Relaxed structures from a DFT study of S on C's site at the 90° Shockley partial in C (Fd-3m)

They can include metastable forms and reference structures, such as a clean host or a free molecule. Learned potentials proposed many of the starting structures, and made any amorphous part.

The defect in the dipole's cell (C575S, charge -2), relaxed in r2SCAN:
576
Lattice="12.3639 -12.4029 0.0097 13.8274 12.4029 -0.0127 0 0 10.0687" pbc="T T T"
C 12.929 -10.569 0.02
C 14.339 -10.037 0.02
C 9.913 -8.528 0.015
C 14.278 -8.495 0.015
C 11.363 -7.995 0.015
C 15.7 -7.963 0.011
C 6.921 -6.471 0.012
C 11.339 -6.443 0.012
C 15.685 -6.44 0.009
C 8.394 -5.932 0.005
C 12.797 -5.927 0.012
C 12.816 -4.382 0.011
C 17.134 -4.426 0.007
C 18.577 -3.96 0.022
C 5.403 -3.852 0.005
C 14.279 -3.875 0.01
C 9.895 -3.845 0.008
C 18.602 -2.471 0.021
C 22.823 -2.401 0.012
C 9.958 -2.29 0.011
C 14.346 -2.333 0.01
C 20.019 -1.963 0.042
C 2.364 -1.815 0.018
C 11.473 -1.791 0.01
C 15.808 -1.833 0.009
C 19.884 -0.501 0.009
C 15.911 -0.285 0.017
C 2.203 -0.247 0.036
C 11.621 -0.244 0.021
C 22.628 0.189 0.019
C 0.718 0.264 0.021
C 4.984 0.316 0.049
C 13.102 0.26 0.01
C 13.245 1.807 0.01
C 17.628 1.755 0.017
C 22.371 1.753 0.015
C 4.836 1.893 0.009
C 8.996 1.93 0.019
C 19.249 2.211 0.018
C 14.732 2.315 0.008
C 23.81 2.325 0.009
C 10.428 2.378 0.008
C 19.267 3.803 0.009
C 10.485 3.904 0.005
C 14.812 3.861 0.006
C 20.758 4.34 0.005
C 11.931 4.398 0.004
C 16.299 4.366 0.006
C 7.639 5.949 -0.004
C 11.954 5.93 0.003
C 16.318 5.921 0.003
C 9.08 6.443 0.007
C 13.4 6.444 0.002
C 17.79 6.438 0.003
C 9.075 7.955 0.014
C 13.384 7.985 0.001
C 17.77 8.006 -0.001
C 10.5 8.477 0.001
C 14.823 8.507 0.001
C 14.76 10.054 0.002
C 11.857 10.553 -0.003
C 17.33 0.231 0.086
C 8.773 0.447 0.176
C 7.273 0.458 0.844
C 6.946 1.945 1.141
C 7.662 -3.818 1.236
C 7.674 -2.235 1.206
C 8.326 2.477 1.25
C 5.482 4.459 1.232
C 10.761 -10.587 1.275
C 12.182 -10.051 1.277
C 12.111 -8.505 1.273
C 16.426 -8.47 1.263
C 9.15 -8.033 1.272
C 13.545 -7.982 1.273
C 9.13 -6.456 1.267
C 13.524 -6.441 1.27
C 17.841 -6.44 1.255
C 19.286 -5.957 1.266
C 6.181 -5.945 1.27
C 10.602 -5.929 1.271
C 14.968 -5.927 1.268
C 19.29 -4.461 1.274
C 6.171 -4.353 1.261
C 10.616 -4.368 1.27
C 14.986 -4.394 1.268
C 12.099 -3.862 1.271
C 16.434 -3.899 1.266
C 20.717 -3.943 1.291
C 16.489 -2.362 1.266
C 20.708 -2.426 1.307
C 3.134 -2.322 1.277
C 12.165 -2.315 1.273
C 17.929 -1.89 1.267
C 22.111 -1.884 1.274
C 4.593 -1.763 1.285
C 13.65 -1.809 1.271
C 9.261 -1.742 1.252
C 22.028 -0.393 1.254
C 13.767 -0.261 1.277
C 18.009 -0.31 1.278
C 4.441 -0.2 1.346
C 9.512 -0.19 1.315
C 15.235 0.241 1.272
C 24.765 0.248 1.263
C 2.899 0.292 1.308
C 10.966 0.282 1.287
C 19.906 1.667 1.295
C 11.097 1.833 1.272
C 15.42 1.791 1.272
C 2.717 1.855 1.272
C 21.54 2.195 1.267
C 12.559 2.331 1.269
C 16.951 2.302 1.278
C 4.103 2.404 1.262
C 17.021 3.845 1.272
C 21.497 3.804 1.262
C 12.633 3.874 1.265
C 8.347 3.962 1.258
C 18.529 4.331 1.27
C 9.784 4.429 1.261
C 14.1 4.382 1.264
C 9.8 5.941 1.263
C 14.124 5.927 1.261
C 18.534 5.917 1.263
C 11.237 6.446 1.261
C 15.586 6.443 1.261
C 11.225 7.973 1.26
C 15.567 7.995 1.26
C 12.651 8.498 1.259
C 17.023 8.526 1.26
C 12.595 10.04 1.257
C 14.008 10.569 1.258
C 13.869 12.141 1.26
C 19.527 0.139 1.353
C 7.37 -0.159 2.318
C 6.207 2.471 2.437
C 12.934 -10.567 2.536
C 14.342 -10.034 2.538
C 9.915 -8.529 2.53
C 14.28 -8.493 2.531
C 11.365 -7.995 2.53
C 15.702 -7.967 2.527
C 6.92 -6.473 2.527
C 11.34 -6.443 2.529
C 15.687 -6.442 2.526
C 8.392 -5.93 2.522
C 12.798 -5.927 2.529
C 17.123 -5.937 2.519
C 12.817 -4.382 2.529
C 17.135 -4.427 2.523
C 8.395 -4.344 2.513
C 18.574 -3.959 2.523
C 14.28 -3.875 2.527
C 5.434 -3.822 2.525
C 9.889 -3.839 2.529
C 18.59 -2.472 2.527
C 22.829 -2.401 2.523
C 9.94 -2.28 2.534
C 14.345 -2.333 2.528
C 5.393 -2.222 2.517
C 2.357 -1.817 2.532
C 11.464 -1.788 2.537
C 15.806 -1.836 2.526
C 7.02 -1.7 2.453
C 15.918 -0.285 2.525
C 24.103 -0.279 2.527
C 2.199 -0.245 2.543
C 17.38 0.183 2.517
C 22.61 0.192 2.478
C 0.726 0.265 2.529
C 13.096 0.261 2.544
C 17.647 1.737 2.542
C 13.243 1.809 2.532
C 22.369 1.753 2.508
C 4.811 1.942 2.528
C 8.964 1.879 2.518
C 14.732 2.317 2.528
C 23.813 2.324 2.515
C 10.412 2.355 2.526
C 19.265 3.798 2.54
C 10.476 3.893 2.521
C 14.812 3.864 2.524
C 6.203 3.967 2.473
C 20.759 4.336 2.522
C 11.928 4.392 2.521
C 16.3 4.374 2.524
C 7.633 4.456 2.509
C 11.952 5.926 2.519
C 16.319 5.929 2.521
C 7.64 5.955 2.517
C 9.081 6.445 2.522
C 13.399 6.442 2.519
C 17.798 6.447 2.519
C 9.078 7.955 2.528
C 13.384 7.983 2.517
C 17.78 8.024 2.516
C 10.503 8.476 2.52
C 14.822 8.506 2.517
C 14.759 10.052 2.516
C 11.862 10.553 2.516
C 19.98 -1.939 2.601
C 11.609 -0.243 2.555
C 8.819 0.317 2.556
C 19.256 2.208 2.558
C 5.033 0.445 2.701
C 19.697 -0.468 2.845
C 6.522 0.453 3.378
C 18.134 -0.443 3.627
C 21.996 -0.316 3.735
C 6.85 1.933 3.672
C 10.76 -10.589 3.791
C 12.182 -10.052 3.794
C 12.111 -8.506 3.791
C 16.425 -8.463 3.79
C 9.162 -8.014 3.788
C 13.546 -7.982 3.79
C 9.137 -6.448 3.783
C 13.525 -6.441 3.788
C 17.845 -6.436 3.774
C 6.18 -5.946 3.785
C 10.606 -5.925 3.786
C 14.969 -5.927 3.785
C 19.286 -5.946 3.784
C 6.171 -4.355 3.78
C 10.62 -4.368 3.786
C 14.988 -4.396 3.786
C 19.293 -4.442 3.789
C 20.729 -3.953 3.8
C 12.102 -3.862 3.787
C 16.435 -3.902 3.782
C 7.658 -3.819 3.771
C 16.489 -2.377 3.783
C 20.722 -2.448 3.818
C 3.124 -2.331 3.784
C 12.17 -2.316 3.79
C 7.666 -2.233 3.754
C 17.927 -1.925 3.766
C 22.105 -1.893 3.77
C 4.561 -1.764 3.781
C 13.657 -1.808 3.788
C 9.221 -1.742 3.812
C 13.787 -0.261 3.793
C 4.292 -0.192 3.844
C 15.27 0.241 3.783
C 24.783 0.246 3.777
C 2.849 0.286 3.811
C 10.914 0.289 3.823
C 20.139 1.71 3.826
C 11.086 1.833 3.791
C 15.431 1.79 3.785
C 2.713 1.859 3.79
C 12.555 2.33 3.786
C 16.957 2.29 3.781
C 21.599 2.282 3.784
C 4.104 2.42 3.789
C 8.29 2.395 3.76
C 17.023 3.844 3.781
C 21.53 3.839 3.779
C 8.329 3.924 3.767
C 12.632 3.874 3.782
C 18.526 4.34 3.785
C 9.775 4.41 3.776
C 14.099 4.383 3.781
C 5.486 4.457 3.753
C 9.795 5.929 3.777
C 14.124 5.927 3.778
C 18.533 5.921 3.779
C 11.237 6.436 3.776
C 15.585 6.444 3.778
C 11.227 7.961 3.773
C 15.566 7.993 3.776
C 12.653 8.493 3.774
C 17.019 8.522 3.774
C 12.601 10.035 3.771
C 14.015 10.568 3.776
C 13.886 12.141 3.779
C 9.364 -0.195 3.861
C 20.529 0.166 3.913
C 6.43 -0.178 4.832
C 9.915 -8.527 5.049
C 14.281 -8.492 5.05
C 11.365 -7.994 5.049
C 15.703 -7.959 5.046
C 6.921 -6.469 5.046
C 11.341 -6.442 5.047
C 15.69 -6.433 5.044
C 8.395 -5.931 5.039
C 12.799 -5.925 5.047
C 17.13 -5.926 5.036
C 8.4 -4.353 5.03
C 12.818 -4.38 5.046
C 17.148 -4.407 5.041
C 5.403 -3.851 5.039
C 14.284 -3.872 5.044
C 18.595 -3.922 5.048
C 9.895 -3.845 5.043
C 22.835 -2.421 5.027
C 5.345 -2.294 5.03
C 9.957 -2.29 5.046
C 14.353 -2.329 5.044
C 11.473 -1.791 5.046
C 15.825 -1.831 5.037
C 6.798 -1.726 4.965
C 15.983 -0.288 5.01
C 24.108 -0.288 5.023
C 17.541 0.193 4.96
C 22.657 0.185 4.987
C 13.103 0.26 5.044
C 17.691 1.742 5.008
C 13.245 1.808 5.043
C 22.379 1.755 5.041
C 4.836 1.893 5.044
C 19.265 2.223 5.047
C 14.736 2.316 5.04
C 23.817 2.325 5.042
C 10.427 2.379 5.043
C 6.208 2.451 4.969
C 19.27 3.807 5.039
C 10.484 3.904 5.039
C 14.813 3.862 5.039
C 6.199 3.957 5.001
C 20.76 4.343 5.037
C 7.632 4.446 5.022
C 11.931 4.398 5.039
C 16.3 4.371 5.037
C 7.639 5.948 5.028
C 11.955 5.929 5.037
C 16.318 5.924 5.036
C 9.083 6.435 5.035
C 13.401 6.443 5.037
C 17.791 6.441 5.036
C 9.081 7.94 5.041
C 13.385 7.983 5.035
C 17.77 8.007 5.033
C 10.507 8.462 5.026
C 14.824 8.506 5.036
C 14.763 10.052 5.037
C 11.866 10.542 5.025
C 12.934 -10.568 5.057
C 14.342 -10.036 5.056
C 18.634 -2.393 5.055
C 20.083 -1.94 5.11
C 2.366 -1.815 5.055
C 2.208 -0.246 5.075
C 11.621 -0.244 5.056
C 0.728 0.264 5.061
C 4.984 0.316 5.084
C 8.995 1.93 5.054
C 8.772 0.447 5.211
C 20.406 -0.457 5.349
C 7.273 0.458 5.879
C 21.915 -0.452 6.122
C 7.674 -2.235 6.24
C 6.946 1.945 6.175
C 10.758 -10.589 6.309
C 12.181 -10.053 6.311
C 12.111 -8.506 6.308
C 16.427 -8.469 6.298
C 9.151 -8.03 6.306
C 13.546 -7.981 6.307
C 9.13 -6.454 6.302
C 13.526 -6.439 6.305
C 17.843 -6.437 6.289
C 19.286 -5.955 6.295
C 6.181 -5.943 6.304
C 10.603 -5.928 6.305
C 14.971 -5.923 6.302
C 19.294 -4.457 6.302
C 6.171 -4.352 6.295
C 10.618 -4.367 6.304
C 14.993 -4.389 6.302
C 20.732 -3.981 6.32
C 12.101 -3.861 6.305
C 16.445 -3.889 6.3
C 7.662 -3.817 6.27
C 20.737 -2.499 6.34
C 3.134 -2.323 6.313
C 12.169 -2.314 6.306
C 16.509 -2.35 6.3
C 17.958 -1.87 6.304
C 22.127 -1.947 6.283
C 4.593 -1.763 6.32
C 13.659 -1.807 6.302
C 9.261 -1.742 6.287
C 13.788 -0.262 6.294
C 18.101 -0.306 6.259
C 9.512 -0.19 6.349
C 15.282 0.242 6.281
C 24.754 0.243 6.291
C 2.901 0.292 6.344
C 10.967 0.282 6.321
C 19.913 1.692 6.339
C 11.097 1.833 6.306
C 15.438 1.789 6.289
C 2.718 1.855 6.307
C 21.545 2.212 6.302
C 12.56 2.331 6.302
C 16.968 2.295 6.282
C 4.104 2.404 6.297
C 8.326 2.476 6.284
C 17.027 3.843 6.288
C 21.499 3.812 6.295
C 12.634 3.874 6.299
C 8.347 3.961 6.292
C 18.531 4.337 6.301
C 9.785 4.427 6.295
C 14.101 4.382 6.297
C 5.483 4.46 6.266
C 9.801 5.937 6.297
C 14.125 5.927 6.296
C 18.535 5.92 6.295
C 11.238 6.442 6.295
C 15.587 6.442 6.295
C 11.227 7.968 6.293
C 15.568 7.994 6.295
C 12.652 8.494 6.293
C 17.023 8.525 6.295
C 12.596 10.034 6.289
C 14.008 10.567 6.293
C 13.866 12.138 6.296
C 4.442 -0.2 6.382
C 19.584 0.153 6.407
C 7.37 -0.159 7.353
C 8.396 -4.343 7.548
C 7.02 -1.7 7.488
C 15.942 -0.283 7.54
C 24.052 -0.292 7.524
C 17.374 0.231 7.458
C 22.528 0.192 7.5
C 22.349 1.754 7.542
C 23.805 2.317 7.548
C 6.207 2.471 7.471
C 6.203 3.967 7.507
C 7.633 4.455 7.542
C 11.856 10.547 7.545
C 12.931 -10.569 7.571
C 14.341 -10.035 7.572
C 9.909 -8.531 7.564
C 14.279 -8.494 7.566
C 11.362 -7.997 7.565
C 15.702 -7.967 7.561
C 6.921 -6.47 7.562
C 11.339 -6.444 7.563
C 15.688 -6.441 7.559
C 8.393 -5.927 7.557
C 12.798 -5.927 7.563
C 17.124 -5.935 7.552
C 12.818 -4.381 7.562
C 17.139 -4.422 7.557
C 18.582 -3.956 7.555
C 14.283 -3.873 7.56
C 5.435 -3.823 7.559
C 9.89 -3.838 7.563
C 18.612 -2.464 7.566
C 22.829 -2.403 7.561
C 9.942 -2.279 7.568
C 14.354 -2.33 7.56
C 5.393 -2.223 7.552
C 20.033 -1.969 7.6
C 2.356 -1.818 7.566
C 11.468 -1.787 7.569
C 15.823 -1.829 7.556
C 2.196 -0.247 7.577
C 11.616 -0.243 7.583
C 0.72 0.263 7.562
C 8.82 0.317 7.59
C 13.108 0.261 7.568
C 13.25 1.807 7.56
C 17.641 1.757 7.552
C 4.811 1.942 7.563
C 8.965 1.879 7.553
C 19.252 2.229 7.591
C 14.74 2.313 7.554
C 10.413 2.355 7.56
C 19.268 3.81 7.572
C 10.477 3.893 7.556
C 14.815 3.86 7.554
C 20.759 4.343 7.557
C 11.928 4.392 7.556
C 16.303 4.365 7.554
C 11.952 5.926 7.555
C 16.321 5.924 7.553
C 7.64 5.953 7.55
C 9.084 6.436 7.559
C 13.399 6.441 7.554
C 17.798 6.445 7.553
C 9.081 7.938 7.566
C 13.383 7.983 7.553
C 17.78 8.022 7.55
C 10.503 8.47 7.556
C 14.821 8.504 7.552
C 14.757 10.051 7.551
C 19.881 -0.501 7.725
C 5.034 0.445 7.735
C 6.522 0.454 8.413
C 6.851 1.934 8.707
C 10.746 -10.592 8.823
C 12.175 -10.055 8.827
C 12.107 -8.508 8.825
C 16.424 -8.465 8.824
C 9.16 -8.013 8.823
C 13.543 -7.985 8.824
C 9.138 -6.447 8.818
C 13.523 -6.444 8.822
C 17.843 -6.439 8.808
C 19.285 -5.951 8.817
C 6.18 -5.947 8.82
C 10.605 -5.924 8.82
C 14.966 -5.93 8.819
C 19.29 -4.451 8.824
C 6.171 -4.356 8.815
C 10.62 -4.367 8.819
C 14.985 -4.399 8.819
C 20.728 -3.961 8.835
C 12.103 -3.861 8.82
C 16.429 -3.903 8.818
C 7.658 -3.819 8.806
C 20.721 -2.462 8.848
C 16.496 -2.365 8.819
C 3.123 -2.332 8.818
C 12.172 -2.316 8.822
C 7.666 -2.233 8.788
C 17.941 -1.988 8.827
C 22.101 -1.893 8.824
C 4.561 -1.764 8.816
C 13.66 -1.808 8.818
C 9.223 -1.742 8.846
C 13.789 -0.261 8.819
C 21.984 -0.327 8.816
S 18.432 -0.17 8.847
C 15.265 0.242 8.812
C 24.745 0.246 8.8
C 2.847 0.286 8.844
C 20.113 1.696 8.847
C 11.089 1.833 8.824
C 15.428 1.788 8.816
C 2.712 1.858 8.824
C 12.559 2.329 8.818
C 16.944 2.284 8.817
C 21.592 2.287 8.822
C 4.103 2.419 8.823
C 8.291 2.396 8.794
C 17.021 3.838 8.816
C 21.528 3.839 8.815
C 8.329 3.925 8.801
C 12.633 3.873 8.815
C 18.526 4.339 8.821
C 9.775 4.411 8.813
C 14.101 4.38 8.814
C 5.484 4.455 8.786
C 9.794 5.93 8.816
C 14.124 5.925 8.812
C 18.532 5.919 8.814
C 11.235 6.439 8.813
C 15.586 6.44 8.812
C 11.223 7.967 8.813
C 15.565 7.992 8.81
C 12.65 8.496 8.81
C 17.018 8.52 8.809
C 12.594 10.04 8.809
C 14.009 10.569 8.809
C 13.867 12.139 8.801
C 4.291 -0.193 8.877
C 9.367 -0.195 8.894
C 20.574 0.143 8.888
C 10.918 0.289 8.855
C 6.43 -0.178 9.867
C 6.798 -1.726 9.999
C 6.208 2.451 10.003
C 6.199 3.957 10.036
C 17.122 -5.936 10.071
C 8.401 -4.353 10.064
C 5.345 -2.295 10.065
C 24.097 -0.279 10.064
C 7.632 4.446 10.057
